Calculated properties

Pb3TiZr4 (Cmcm)
functional: DFT-PBE
magnetization M: 0.04 μ_B/atom